First-principles data

Within HSE06 on r2SCAN geometries, an O atom (bonded to 2 In and 1 Ga; 2.68 Å from the defect) at interstitial H (charge -1; as a hydroxyl; nearest metals Ga at 2.4 Å, Zn at 2.6 Å, Ga at 2.6 Å, In at 2.7 Å and In at 2.9 Å) in amorphous phase of InGaZnO4 (3 K/ps quench) (remark: such values missed their lab check; a learned potential made the glass; metals trap two of the electrons, and in HSE06 such forms are almost never as stable as charge +1; includes a lasting rearrangement of the glass) is found to have an oxygen-17 quadrupolar coupling C_Q of 5.49 MHz.